Crystal, Case, Method, Remark, Result
NH3(ads) → NH2(ads) + H(ads) on Mo(110) at a PhEt precoverage of 1.7 nm⁻², "1.75 nm² cell, PhEt: ethylbenzene", harmonic transition-state theory on optB88-vdW//rev-vdW-DF2, the same calculation in rev-vdW-DF2 missed its lab check on clean surfaces' barriers; the search may have missed a lower arrangement of the layer, "base-10 logarithm of the forward reaction rate constant in s⁻¹ at 200 °C 6.2; base-10 logarithm of the forward reaction rate constant in s⁻¹ at 300 °C 7.2; base-10 logarithm of the forward reaction rate constant in s⁻¹ at 400 °C 8.0; lg(k_rev/s⁻¹) at 300 °C, site-normalised, unit coverages -1.3"
the reaction chain-C6* → CCCCC* + C* on Al-terminated θ-CuAl2(001), chain-C6: a chain of bare carbon atoms, harmonic transition-state theory on rev-vdW-DF2, this method missed its lab check on barriers; the surface itself rearranges, "base-10 logarithm of the forward reaction rate constant in s⁻¹ at 200 °C -2.6; base-10 logarithm of the forward reaction rate constant in s⁻¹ at 300 °C 0.1; base-10 logarithm of the forward reaction rate constant in s⁻¹ at 400 °C 2.0; lg(k_rev/s⁻¹) at 300 °C, site-normalised, unit coverages 0.0"
conversion of Al(CH3CH(CH2)CH3)(acac)* to Al(acac)* plus CH3CH(CH2)CH3* on an Al3Sc(111) slab with a mixed Al/Sc top layer, acac: acetylacetonate, harmonic transition-state theory on optB88-vdW//rev-vdW-DF2, the same calculation in rev-vdW-DF2 missed its lab check on barriers, "base-10 logarithm of the forward reaction rate constant in s⁻¹ at 200 °C 0.9; base-10 logarithm of the forward reaction rate constant in s⁻¹ at 300 °C 3.1; base-10 logarithm of the forward reaction rate constant in s⁻¹ at 400 °C 4.7; lg(k_rev/s⁻¹) at 300 °C, site-normalised, unit coverages 7.5"
"NiSi(111), Ni/Si-terminated: cyclo[C(CCH2)CCHCHCH]* → cyclo[C(CCH)CCHCHCH]* + H*", -, harmonic transition-state theory on rev-vdW-DF2, this method missed its lab check on barriers, "base-10 logarithm of the forward reaction rate constant in s⁻¹ at 200 °C 3.7; base-10 logarithm of the forward reaction rate constant in s⁻¹ at 300 °C 5.5; base-10 logarithm of the forward reaction rate constant in s⁻¹ at 400 °C 6.8; lg(k_rev/s⁻¹) at 300 °C, site-normalised, unit coverages 1.5"
TaBr* dissociation to Ta* and Br* on the Si-terminated TaSi2(10-12) surface, -, harmonic transition-state theory on rev-vdW-DF2, this method missed its lab check on barriers, "base-10 logarithm of the forward reaction rate constant in s⁻¹ at 200 °C -2.7; base-10 logarithm of the forward reaction rate constant in s⁻¹ at 300 °C 0.0; base-10 logarithm of the forward reaction rate constant in s⁻¹ at 400 °C 1.8; lg(k_rev/s⁻¹) at 300 °C, site-normalised, unit coverages 10.6"
the reaction CH3N(CH2)CCH2* → CH2CN(CH2)CH2* + H* on Si-terminated NiSi2(111), -, harmonic transition-state theory on optB88-vdW//rev-vdW-DF2, "the same calculation in rev-vdW-DF2 missed its lab check on barriers; the barrier may be too low, as DFT didn't follow the whole path", "base-10 logarithm of the forward reaction rate constant in s⁻¹ at 200 °C 3.9; base-10 logarithm of the forward reaction rate constant in s⁻¹ at 300 °C 5.4; base-10 logarithm of the forward reaction rate constant in s⁻¹ at 400 °C 6.5; lg(k_rev/s⁻¹) at 300 °C, site-normalised, unit coverages 5.3"
the reaction AlFI* → AlI* + F* on Al-terminated Al3Ta(110), -, harmonic transition-state theory on RPBE//rev-vdW-DF2, -, base-10 logarithm of the forward reaction rate constant in s⁻¹ at 200 °C 6.4; base-10 logarithm of the forward reaction rate constant in s⁻¹ at 300 °C 7.6; base-10 logarithm of the forward reaction rate constant in s⁻¹ at 400 °C 8.4
the reaction CpH* → (Cp)* + H* on Si-terminated ZrSi2(021) (axes c < a < b), -, harmonic transition-state theory on optB88-vdW//rev-vdW-DF2, the same calculation in rev-vdW-DF2 missed its lab check on barriers, "base-10 logarithm of the forward reaction rate constant in s⁻¹ at 200 °C 4.3; base-10 logarithm of the forward reaction rate constant in s⁻¹ at 300 °C 6.0; base-10 logarithm of the forward reaction rate constant in s⁻¹ at 400 °C 7.2; lg(k_rev/s⁻¹) at 300 °C, site-normalised, unit coverages 3.7; log10 of the reaction probability per gas-surface collision at 300 °C -0.2"
reaction CH3NCH* → CH3N* + CH* on Mo/Si-terminated tetragonal MoSi2(110), -, harmonic transition-state theory on optB88-vdW//rev-vdW-DF2, the same calculation in rev-vdW-DF2 missed its lab check on barriers, "base-10 logarithm of the forward reaction rate constant in s⁻¹ at 200 °C 1.3; base-10 logarithm of the forward reaction rate constant in s⁻¹ at 300 °C 3.4; base-10 logarithm of the forward reaction rate constant in s⁻¹ at 400 °C 5.0; lg(k_rev/s⁻¹) at 300 °C, site-normalised, unit coverages -6.8"
surface reaction IrCl(CO)3(ads) + Zn(C2H5)(ads) → Zn(C2H5)Cl(ads) + Ir(CO)3(ads) on Ir(111), -, harmonic transition-state theory on rev-vdW-DF2, "this method missed its lab check on barriers; no saddle, and the path may rise further", "log10 of the forward rate constant in s⁻¹ at 200 °C, per site at unit coverages 12.4; log10 of the forward rate constant in s⁻¹ at 300 °C, per site at unit coverages 12.5; log10 of the forward rate constant in s⁻¹ at 400 °C, per site at unit coverages 12.6"
the reaction CH3NHCH2CH* → CH3NHCH2C* + H* on Ni(111), -, harmonic transition-state theory on r2SCAN+rVV10//rev-vdW-DF2, the same calculation in rev-vdW-DF2 missed its lab check on barriers, "base-10 logarithm of the forward reaction rate constant in s⁻¹ at 200 °C 8.8; base-10 logarithm of the forward reaction rate constant in s⁻¹ at 300 °C 9.6; base-10 logarithm of the forward reaction rate constant in s⁻¹ at 400 °C 10.2; lg(k_rev/s⁻¹) at 300 °C, site-normalised, unit coverages 8.3"
SiI3CH2CHCH2* → CH2CHCH2* + SiI3* on Si-terminated PtSi(011) (b < a < c), -, harmonic transition-state theory on RPBE//rev-vdW-DF2, "a much lower path may exist; only an estimate, as no saddle converged", base-10 logarithm of the forward reaction rate constant in s⁻¹ at 200 °C 0.0; base-10 logarithm of the forward reaction rate constant in s⁻¹ at 300 °C 2.5; base-10 logarithm of the forward reaction rate constant in s⁻¹ at 400 °C 4.3; log10 of the reaction probability per gas-surface collision at 300 °C -13.2
CH3I* dissociation to CH3* and I* on the Mo/N termination of β-Mo2N(001), -, harmonic transition-state theory on r2SCAN+rVV10//rev-vdW-DF2, the same calculation in rev-vdW-DF2 missed its lab check on barriers; may include the slab's own magnetism, "base-10 logarithm of the forward reaction rate constant in s⁻¹ at 200 °C 12.7; base-10 logarithm of the forward reaction rate constant in s⁻¹ at 300 °C 12.8; base-10 logarithm of the forward reaction rate constant in s⁻¹ at 400 °C 12.8; lg(k_rev/s⁻¹) at 300 °C, site-normalised, unit coverages -6.4; log10 of the reaction probability per gas-surface collision at 300 °C 0.0"
reaction CO* → C* + O* on Si-terminated C49-TiSi2(021) (axes a < c < b), -, harmonic transition-state theory on optB88-vdW//rev-vdW-DF2, the same calculation in rev-vdW-DF2 missed its lab check on barriers, "base-10 logarithm of the forward reaction rate constant in s⁻¹ at 200 °C 3.9; base-10 logarithm of the forward reaction rate constant in s⁻¹ at 300 °C 5.3; base-10 logarithm of the forward reaction rate constant in s⁻¹ at 400 °C 6.3; lg(k_rev/s⁻¹) at 300 °C, site-normalised, unit coverages -9.4; log10 of the reaction probability per gas-surface collision at 300 °C -1.4"
reaction Rh(CH2CHCHCH2)* + O* → Rh* + CH2CHCHCH2O* on Rh(211), -, harmonic transition-state theory on r2SCAN+rVV10//rev-vdW-DF2, "the same calculation in rev-vdW-DF2 missed its lab check on barriers; the saddle is only one stage's, and another may be higher; DFT didn't follow the whole path; the slab's lower magnetic state isn't used", "log10 of the forward rate constant in s⁻¹ at 200 °C, per site at unit coverages -8.4; log10 of the forward rate constant in s⁻¹ at 300 °C, per site at unit coverages -4.7; log10 of the forward rate constant in s⁻¹ at 400 °C, per site at unit coverages -2.1; lg(k_rev/s⁻¹) at 300 °C, site-normalised, unit coverages 2.2"
conversion of SiN* to N* + Si* on a δ-Ni2Si(100) slab terminated by its Ni layer (bulk axes b < a < c), -, harmonic transition-state theory on r2SCAN+rVV10//rev-vdW-DF2, the same calculation in rev-vdW-DF2 missed its lab check on barriers, base-10 logarithm of the forward reaction rate constant in s⁻¹ at 200 °C 1.9; base-10 logarithm of the forward reaction rate constant in s⁻¹ at 300 °C 3.8; base-10 logarithm of the forward reaction rate constant in s⁻¹ at 400 °C 5.1
dissociation step *CH3C(C)CHC(C)CH3 → *CH3C(C)CH + *CH3CC on the (0001) facet of Ru, -, harmonic transition-state theory on RPBE//rev-vdW-DF2, -, "base-10 logarithm of the forward reaction rate constant in s⁻¹ at 200 °C -1.5; base-10 logarithm of the forward reaction rate constant in s⁻¹ at 300 °C 1.1; base-10 logarithm of the forward reaction rate constant in s⁻¹ at 400 °C 2.9; lg(k_rev/s⁻¹) at 300 °C, site-normalised, unit coverages 2.8"
reaction Cu(P(CH3)3)(acac)* + O* → Cu(CH3C(O)CHC(CH2)O)(P(CH3)3)* + OH* on Cu(111), acac: acetylacetonate, harmonic transition-state theory on optB88-vdW//rev-vdW-DF2, the same calculation in rev-vdW-DF2 missed its lab check on barriers, "log10 of the forward rate constant in s⁻¹ at 200 °C, per site at unit coverages 8.2; log10 of the forward rate constant in s⁻¹ at 300 °C, per site at unit coverages 8.9; log10 of the forward rate constant in s⁻¹ at 400 °C, per site at unit coverages 9.3; lg(k_rev/s⁻¹) at 300 °C, site-normalised, unit coverages 7.9"
SiH2Cl* → SiH2* + Cl* on the Si-terminated NbSi2(10-12) surface, -, harmonic transition-state theory on rev-vdW-DF2, this method missed its lab check on barriers, "base-10 logarithm of the forward reaction rate constant in s⁻¹ at 200 °C 10.4; base-10 logarithm of the forward reaction rate constant in s⁻¹ at 300 °C 10.8; base-10 logarithm of the forward reaction rate constant in s⁻¹ at 400 °C 11.1; lg(k_rev/s⁻¹) at 300 °C, site-normalised, unit coverages 6.2"
reaction COOH* → CO* + OH* on Al-terminated γ-TiAl(110), -, harmonic transition-state theory on RPBE//rev-vdW-DF2, -, "base-10 logarithm of the forward reaction rate constant in s⁻¹ at 200 °C 13.0; base-10 logarithm of the forward reaction rate constant in s⁻¹ at 300 °C 13.1; base-10 logarithm of the forward reaction rate constant in s⁻¹ at 400 °C 13.1; lg(k_rev/s⁻¹) at 300 °C, site-normalised, unit coverages -0.1"
IrF2(a) + H(a) → IrF(a) + HF(a) step at the silicon-terminated (011) plane of IrSi (indexed with b < a < c), -, harmonic transition-state theory on optB88-vdW//rev-vdW-DF2, the same calculation in rev-vdW-DF2 missed its lab check on barriers; an earlier saddle may be higher, "log10 of the forward rate constant in s⁻¹ at 200 °C, per site at unit coverages 12.1; log10 of the forward rate constant in s⁻¹ at 300 °C, per site at unit coverages 12.2; log10 of the forward rate constant in s⁻¹ at 400 °C, per site at unit coverages 12.2; lg(k_rev/s⁻¹) at 300 °C, site-normalised, unit coverages 7.2"
dissociation of adsorbed Al(C2H5) into Al* and C2H5* on Al/Co-terminated CoAl(110), -, harmonic transition-state theory on rev-vdW-DF2, this method missed its lab check on barriers, "base-10 logarithm of the forward reaction rate constant in s⁻¹ at 200 °C -0.9; base-10 logarithm of the forward reaction rate constant in s⁻¹ at 300 °C 1.3; base-10 logarithm of the forward reaction rate constant in s⁻¹ at 400 °C 2.9; lg(k_rev/s⁻¹) at 300 °C, site-normalised, unit coverages 6.8"
the reaction Sc(CH3NC(CH3)NCH2)(Me-amd)* → Sc(Me-amd)* + CH3NC(CH3)NCH2* on Sc/Si-terminated ScSi(010) (axes c < a < b), "Me-amd: N,N'-dimethylacetamidinate", harmonic transition-state theory on optB88-vdW//rev-vdW-DF2, the same calculation in rev-vdW-DF2 missed its lab check on barriers; the program warned about an electronic state, "base-10 logarithm of the forward reaction rate constant in s⁻¹ at 200 °C -9.4; base-10 logarithm of the forward reaction rate constant in s⁻¹ at 300 °C -5.6; base-10 logarithm of the forward reaction rate constant in s⁻¹ at 400 °C -2.9; lg(k_rev/s⁻¹) at 300 °C, site-normalised, unit coverages 8.9"
SiF* dissociation to F* and Si* on CoSi(100) with mixed Co/Si termination, -, harmonic transition-state theory on rev-vdW-DF2, this method missed its lab check on barriers, "base-10 logarithm of the forward reaction rate constant in s⁻¹ at 200 °C 5.3; base-10 logarithm of the forward reaction rate constant in s⁻¹ at 300 °C 6.6; base-10 logarithm of the forward reaction rate constant in s⁻¹ at 400 °C 7.5; lg(k_rev/s⁻¹) at 300 °C, site-normalised, unit coverages 7.2"
the reaction Si2H6* + F* → SiH3SiH2* + HF* on Ru/Si-terminated CsCl-type RuSi(110), -, harmonic transition-state theory on r2SCAN+rVV10//rev-vdW-DF2, the same calculation in rev-vdW-DF2 missed its lab check on barriers; an adsorbate has partly split, "log10 of the forward rate constant in s⁻¹ at 200 °C, per site at unit coverages -2.0; log10 of the forward rate constant in s⁻¹ at 300 °C, per site at unit coverages 0.7; log10 of the forward rate constant in s⁻¹ at 400 °C, per site at unit coverages 2.6"
the reaction CH3NH2* → CH3NH* + H* on Si-terminated HfSi(210) (axes b < c < a), -, harmonic transition-state theory on optB88-vdW//rev-vdW-DF2, the same calculation in rev-vdW-DF2 missed its lab check on barriers, "base-10 logarithm of the forward reaction rate constant in s⁻¹ at 200 °C 2.5; base-10 logarithm of the forward reaction rate constant in s⁻¹ at 300 °C 4.3; base-10 logarithm of the forward reaction rate constant in s⁻¹ at 400 °C 5.6; lg(k_rev/s⁻¹) at 300 °C, site-normalised, unit coverages 7.2; log10 of the reaction probability per gas-surface collision at 300 °C -0.1"
NH* dissociation to H* and N* on the Si-terminated Mo3Si(110) surface, -, harmonic transition-state theory on rev-vdW-DF2, this method missed its lab check on barriers, "base-10 logarithm of the forward reaction rate constant in s⁻¹ at 200 °C -0.4; base-10 logarithm of the forward reaction rate constant in s⁻¹ at 300 °C 2.0; base-10 logarithm of the forward reaction rate constant in s⁻¹ at 400 °C 3.7; lg(k_rev/s⁻¹) at 300 °C, site-normalised, unit coverages 7.9"
CH3NH* dissociation into CH3* and NH* on the Hf/N-terminated HfN(100) surface, -, harmonic transition-state theory on RPBE//rev-vdW-DF2, the program warned about an electronic state, "base-10 logarithm of the forward reaction rate constant in s⁻¹ at 200 °C -7.6; base-10 logarithm of the forward reaction rate constant in s⁻¹ at 300 °C -3.8; base-10 logarithm of the forward reaction rate constant in s⁻¹ at 400 °C -1.2; lg(k_rev/s⁻¹) at 300 °C, site-normalised, unit coverages -10.1"
"loss of one H atom from adsorbed CH3CC to the W(110) surface, leaving CH2CC* and H*", -, harmonic transition-state theory on r2SCAN+rVV10//rev-vdW-DF2, the same calculation in rev-vdW-DF2 missed its lab check on barriers, "base-10 logarithm of the forward reaction rate constant in s⁻¹ at 200 °C 6.4; base-10 logarithm of the forward reaction rate constant in s⁻¹ at 300 °C 7.6; base-10 logarithm of the forward reaction rate constant in s⁻¹ at 400 °C 8.3; lg(k_rev/s⁻¹) at 300 °C, site-normalised, unit coverages 7.1"
SiH3Br* → SiH3* + Br* on the Si-terminated Mo5Si3(110) surface, -, harmonic transition-state theory on rev-vdW-DF2, "this method missed its lab check on barriers; the barrier may be too low, as DFT didn't follow the whole path; it probably has a faster way to split", "base-10 logarithm of the forward reaction rate constant in s⁻¹ at 200 °C 6.8; base-10 logarithm of the forward reaction rate constant in s⁻¹ at 300 °C 7.8; base-10 logarithm of the forward reaction rate constant in s⁻¹ at 400 °C 8.5; lg(k_rev/s⁻¹) at 300 °C, site-normalised, unit coverages -0.9; log10 of the reaction probability per gas-surface collision at 300 °C 0.0"
dissociation of adsorbed CH3C(CH)CH2 into adsorbed CH3C(CH)CH and H on the Al/Ir-terminated IrAl(110) surface, -, harmonic transition-state theory on r2SCAN+rVV10//rev-vdW-DF2, the same calculation in rev-vdW-DF2 missed its lab check on barriers, "base-10 logarithm of the forward reaction rate constant in s⁻¹ at 200 °C 11.1; base-10 logarithm of the forward reaction rate constant in s⁻¹ at 300 °C 11.6; base-10 logarithm of the forward reaction rate constant in s⁻¹ at 400 °C 11.9; lg(k_rev/s⁻¹) at 300 °C, site-normalised, unit coverages 6.5"
"surface reaction SiCl2CH3_ads → CH3_ads + SiCl2_ads on tetragonal WSi2(112), Si termination", -, harmonic transition-state theory on rev-vdW-DF2, "this method missed its lab check on barriers; only an estimate, as no saddle converged", "base-10 logarithm of the forward reaction rate constant in s⁻¹ at 200 °C 1.9; base-10 logarithm of the forward reaction rate constant in s⁻¹ at 300 °C 3.7; base-10 logarithm of the forward reaction rate constant in s⁻¹ at 400 °C 5.0; lg(k_rev/s⁻¹) at 300 °C, site-normalised, unit coverages 1.8"